formula	symmetry	theory	result
Y₂Co₃Si	P6₃/mmc, No. 194	r²SCAN	ħω_p 2.49 eV; root-mean-square Fermi velocity 2.72 ×10⁵ m/s; resistivity–mean free path product (ρλ) 24.3 ×10⁻¹⁶ Ω m²; ω_p,min 2.11 eV; Drude plasma energy (maximum over directions) 3.12 eV; ρλ product along the best axis 18.5 ×10⁻¹⁶ Ω m²
LaPtCuGa2	P4/nmm	r²SCAN	ħω_p 4.13 eV; root-mean-square Fermi velocity 4.74 ×10⁵ m/s; resistivity–mean free path product (ρλ) 14.5 ×10⁻¹⁶ Ω m²; ω_p,min 3.65 eV; Drude plasma energy (maximum over directions) 4.35 eV; ρλ product along the best axis 12.7 ×10⁻¹⁶ Ω m²
ScCo4Si2	P42/mnm	r²SCAN	ħω_p 2.97 eV; root-mean-square Fermi velocity 2.56 ×10⁵ m/s; resistivity–mean free path product (ρλ) 17.4 ×10⁻¹⁶ Ω m²; ω_p,min 2.70 eV; Drude plasma energy (maximum over directions) 3.44 eV; ρλ product along the best axis 13.7 ×10⁻¹⁶ Ω m²
Y4PTe2S	P2/m	r2SCAN+rVV10	ħω_p 3.36 eV; root-mean-square Fermi velocity 5.62 ×10⁵ m/s; resistivity–mean free path product (ρλ) 25.6 ×10⁻¹⁶ Ω m²; ω_p,min 2.26 eV; Drude plasma energy (maximum over directions) 3.90 eV; ρλ product along the best axis 19.6 ×10⁻¹⁶ Ω m²
La6Ge2BiSe3	C2/m	r2SCAN+rVV10	ħω_p 2.63 eV; root-mean-square Fermi velocity 5.84 ×10⁵ m/s; resistivity–mean free path product (ρλ) 42.1 ×10⁻¹⁶ Ω m²; ω_p,min 2.50 eV; Drude plasma energy (maximum over directions) 2.76 eV; ρλ product along the best axis 38.0 ×10⁻¹⁶ Ω m²
TiMoIr₆	P-6m2, No. 187	r²SCAN	ħω_p 4.77 eV; root-mean-square Fermi velocity 5.21 ×10⁵ m/s; resistivity–mean free path product (ρλ) 12.7 ×10⁻¹⁶ Ω m²; ω_p,min 4.58 eV; Drude plasma energy (maximum over directions) 5.12 eV; ρλ product along the best axis 10.5 ×10⁻¹⁶ Ω m²
VZn₅	Cmmm, No. 65	r²SCAN	ħω_p 3.51 eV; root-mean-square Fermi velocity 4.59 ×10⁵ m/s; resistivity–mean free path product (ρλ) 20.2 ×10⁻¹⁶ Ω m²; ω_p,min 2.99 eV; Drude plasma energy (maximum over directions) 4.18 eV; ρλ product along the best axis 14.6 ×10⁻¹⁶ Ω m²
LaMnCo₂	R-3m, No. 166	r²SCAN	ħω_p 2.92 eV; root-mean-square Fermi velocity 2.39 ×10⁵ m/s; resistivity–mean free path product (ρλ) 16.6 ×10⁻¹⁶ Ω m²; ω_p,min 1.45 eV; Drude plasma energy (maximum over directions) 3.43 eV; ρλ product along the best axis 12.6 ×10⁻¹⁶ Ω m²
CuAu₂Zn	I-4m2, No. 119	r²SCAN	ħω_p 8.45 eV; root-mean-square Fermi velocity 12.2 ×10⁵ m/s; resistivity–mean free path product (ρλ) 8.54 ×10⁻¹⁶ Ω m²; ω_p,min 8.14 eV; Drude plasma energy (maximum over directions) 9.04 eV; ρλ product along the best axis 7.43 ×10⁻¹⁶ Ω m²
Cu₃Au₂Si	Cm, No. 8	r²SCAN	ħω_p 6.49 eV; root-mean-square Fermi velocity 9.01 ×10⁵ m/s; resistivity–mean free path product (ρλ) 11.0 ×10⁻¹⁶ Ω m²; ω_p,min 5.85 eV; Drude plasma energy (maximum over directions) 7.11 eV; ρλ product along the best axis 9.53 ×10⁻¹⁶ Ω m²
Sr2GaSnSe5	Cmc21	r2SCAN+rVV10	ħω_p 1.81 eV; root-mean-square Fermi velocity 2.87 ×10⁵ m/s; resistivity–mean free path product (ρλ) 46.3 ×10⁻¹⁶ Ω m²; ω_p,min 1.28 eV; Drude plasma energy (maximum over directions) 2.27 eV; ρλ product along the best axis 28.2 ×10⁻¹⁶ Ω m²
Ba₂MgZn₄Ge₃	P-4m2, No. 115	r²SCAN	ħω_p 3.23 eV; root-mean-square Fermi velocity 5.52 ×10⁵ m/s; resistivity–mean free path product (ρλ) 28.5 ×10⁻¹⁶ Ω m²; ω_p,min 1.94 eV; Drude plasma energy (maximum over directions) 3.72 eV; ρλ product along the best axis 22.1 ×10⁻¹⁶ Ω m²
Sc₃RuPd₂	P4/mmm, No. 123	r²SCAN	ħω_p 5.07 eV; root-mean-square Fermi velocity 5.67 ×10⁵ m/s; resistivity–mean free path product (ρλ) 11.7 ×10⁻¹⁶ Ω m²; ω_p,min 4.48 eV; Drude plasma energy (maximum over directions) 6.08 eV; ρλ product along the best axis 8.15 ×10⁻¹⁶ Ω m²
NiCo₄S₈	F-43m, No. 216	r²SCAN	ħω_p 1.96 eV; root-mean-square Fermi velocity 2.37 ×10⁵ m/s; resistivity–mean free path product (ρλ) 33.0 ×10⁻¹⁶ Ω m²
Zr2Be2Cd	Cmmm	r²SCAN	ħω_p 3.48 eV; root-mean-square Fermi velocity 4.04 ×10⁵ m/s; resistivity–mean free path product (ρλ) 17.3 ×10⁻¹⁶ Ω m²; ω_p,min 1.99 eV; Drude plasma energy (maximum over directions) 4.79 eV; ρλ product along the best axis 9.29 ×10⁻¹⁶ Ω m²
MnPt5Bi	P4/mmm	r²SCAN	ħω_p 4.59 eV; root-mean-square Fermi velocity 5.52 ×10⁵ m/s; resistivity–mean free path product (ρλ) 14.7 ×10⁻¹⁶ Ω m²; ω_p,min 4.53 eV; Drude plasma energy (maximum over directions) 4.70 eV; ρλ product along the best axis 14.4 ×10⁻¹⁶ Ω m²
CaNiSn₂	P2₁/m, No. 11	r²SCAN	ħω_p 4.59 eV; root-mean-square Fermi velocity 6.70 ×10⁵ m/s; resistivity–mean free path product (ρλ) 16.1 ×10⁻¹⁶ Ω m²; ω_p,min 4.22 eV; Drude plasma energy (maximum over directions) 4.91 eV; ρλ product along the best axis 13.7 ×10⁻¹⁶ Ω m²
Ag₂Zn₅Ga₅	C2/m, No. 12	r²SCAN	ħω_p 6.50 eV; root-mean-square Fermi velocity 9.52 ×10⁵ m/s; resistivity–mean free path product (ρλ) 11.9 ×10⁻¹⁶ Ω m²; ω_p,min 5.24 eV; Drude plasma energy (maximum over directions) 7.41 eV; ρλ product along the best axis 9.63 ×10⁻¹⁶ Ω m²
Pt5InBi	P4/mmm	r²SCAN	ħω_p 3.20 eV; root-mean-square Fermi velocity 4.81 ×10⁵ m/s; resistivity–mean free path product (ρλ) 26.3 ×10⁻¹⁶ Ω m²; ω_p,min 3.08 eV; Drude plasma energy (maximum over directions) 3.43 eV; ρλ product along the best axis 25.1 ×10⁻¹⁶ Ω m²
LiLa2Ni4Si3	P-4m2	r²SCAN	ħω_p 3.58 eV; root-mean-square Fermi velocity 3.22 ×10⁵ m/s; resistivity–mean free path product (ρλ) 14.2 ×10⁻¹⁶ Ω m²; ω_p,min 2.51 eV; Drude plasma energy (maximum over directions) 4.00 eV; ρλ product along the best axis 11.7 ×10⁻¹⁶ Ω m²
Sc₄AuGa₃	Pmm2, No. 25	r²SCAN	ħω_p 3.18 eV; root-mean-square Fermi velocity 3.45 ×10⁵ m/s; resistivity–mean free path product (ρλ) 18.2 ×10⁻¹⁶ Ω m²; ω_p,min 1.90 eV; Drude plasma energy (maximum over directions) 4.50 eV; ρλ product along the best axis 9.94 ×10⁻¹⁶ Ω m²
In₂Sn	I4/mmm, No. 139	r²SCAN	ħω_p 9.21 eV; root-mean-square Fermi velocity 13.8 ×10⁵ m/s; resistivity–mean free path product (ρλ) 8.37 ×10⁻¹⁶ Ω m²; ω_p,min 8.88 eV; Drude plasma energy (maximum over directions) 9.37 eV; ρλ product along the best axis 8.09 ×10⁻¹⁶ Ω m²
FeNi6Sb	P4/mmm	r²SCAN	ħω_p 1.79 eV; root-mean-square Fermi velocity 1.33 ×10⁵ m/s; resistivity–mean free path product (ρλ) 24.0 ×10⁻¹⁶ Ω m²; ω_p,min 1.19 eV; Drude plasma energy (maximum over directions) 2.03 eV; ρλ product along the best axis 18.9 ×10⁻¹⁶ Ω m²
LuCo₄B₄	P4₂/nmc, No. 137	r²SCAN	ħω_p 2.10 eV; root-mean-square Fermi velocity 2.18 ×10⁵ m/s; resistivity–mean free path product (ρλ) 28.0 ×10⁻¹⁶ Ω m²; ω_p,min 1.18 eV; Drude plasma energy (maximum over directions) 2.44 eV; ρλ product along the best axis 21.7 ×10⁻¹⁶ Ω m²
Ba₂Ag₅Zn₃	P-4m2, No. 115	r²SCAN	ħω_p 3.99 eV; root-mean-square Fermi velocity 6.59 ×10⁵ m/s; resistivity–mean free path product (ρλ) 21.4 ×10⁻¹⁶ Ω m²; ω_p,min 3.42 eV; Drude plasma energy (maximum over directions) 4.25 eV; ρλ product along the best axis 18.6 ×10⁻¹⁶ Ω m²
Sc₃NiIr₂	Cmmm, No. 65	r²SCAN	ħω_p 4.88 eV; root-mean-square Fermi velocity 5.96 ×10⁵ m/s; resistivity–mean free path product (ρλ) 13.0 ×10⁻¹⁶ Ω m²; ω_p,min 3.47 eV; Drude plasma energy (maximum over directions) 5.54 eV; ρλ product along the best axis 10.2 ×10⁻¹⁶ Ω m²
ordered Ba₀.₅Sr₀.₂₅Ca₀.₂₅	Cmmm, No. 65	r²SCAN	ħω_p 1.95 eV; root-mean-square Fermi velocity 3.21 ×10⁵ m/s; resistivity–mean free path product (ρλ) 44.1 ×10⁻¹⁶ Ω m²; ω_p,min 0.61 eV; Drude plasma energy (maximum over directions) 2.47 eV; ρλ product along the best axis 27.3 ×10⁻¹⁶ Ω m²
SrCu₆Sb₂	P4/mmm, No. 123	r²SCAN	ħω_p 4.84 eV; root-mean-square Fermi velocity 7.21 ×10⁵ m/s; resistivity–mean free path product (ρλ) 16.5 ×10⁻¹⁶ Ω m²; ω_p,min 3.89 eV; Drude plasma energy (maximum over directions) 5.25 eV; ρλ product along the best axis 14.3 ×10⁻¹⁶ Ω m²
Mg₁₇Al₁₁Si	Cm, No. 8	r²SCAN	ħω_p 3.87 eV; root-mean-square Fermi velocity 6.19 ×10⁵ m/s; resistivity–mean free path product (ρλ) 22.7 ×10⁻¹⁶ Ω m²; ω_p,min 3.80 eV; Drude plasma energy (maximum over directions) 3.93 eV; ρλ product along the best axis 21.7 ×10⁻¹⁶ Ω m²
IrPd₃	I4/mmm, No. 139	r²SCAN	ħω_p 5.32 eV; root-mean-square Fermi velocity 3.41 ×10⁵ m/s; resistivity–mean free path product (ρλ) 6.99 ×10⁻¹⁶ Ω m²; ω_p,min 3.92 eV; Drude plasma energy (maximum over directions) 5.89 eV; ρλ product along the best axis 6.06 ×10⁻¹⁶ Ω m²
fluorite-type CuAl₂	-	r²SCAN	ħω_p 8.20 eV; root-mean-square Fermi velocity 12.2 ×10⁵ m/s; resistivity–mean free path product (ρλ) 9.17 ×10⁻¹⁶ Ω m²
YMgZn11	C2/m	r²SCAN	ħω_p 5.43 eV; root-mean-square Fermi velocity 9.72 ×10⁵ m/s; resistivity–mean free path product (ρλ) 17.1 ×10⁻¹⁶ Ω m²; ω_p,min 4.70 eV; Drude plasma energy (maximum over directions) 6.56 eV; ρλ product along the best axis 12.3 ×10⁻¹⁶ Ω m²